With r²SCAN+rVV10, we obtain for WPtS3Se in P3m1 (remark: without LO-TO splitting) a highest zone-center phonon of 355 cm-1. Calculations on Zn2Mg2SeTe3 in R3m with r²SCAN+D3(BJ) yield a hole mass (harmonic mean over directions) of 0.320 m_e.